CsCl-type TlBr (space group Pm-3m), carriers: electrons
functional: PBEsol, with HSE06's band energies
mobility of electrons along the most favourable axis, calculated with full matrix elements: 51 cm²/(V s)
μ(m*_DOS/m0)^(3/2) for electrons: 8 cm²/(V s)
momentum relaxation time τm of electrons: 9 fs
thermopower magnitude at an electron density of 10¹⁸ cm⁻³ from the same model: 340 uV/K
fraction of the electron resistivity due to acoustic-phonon scattering: 0.0 %
electron density-of-states effective mass (HSE06): 0.29 m_e

Ca3TeO6 (space group R3), carriers: electrons
functional: PBEsol, with HSE06's band energies
mobility of electrons along the most favourable axis, calculated with full matrix elements: 54 cm²/(V s)
ab-plane electron mobility μe for tetragonal, trigonal or hexagonal symmetry: 54 cm²/(V s)
mobility of electrons along the unique axis c of a uniaxial crystal: 46 cm²/(V s)
μ(m*_DOS/m0)^(3/2) for electrons: 22 cm²/(V s)
momentum relaxation time τm of electrons: 17 fs
share of electron resistivity from LA and TA phonon scattering (nearest 5%): 10 %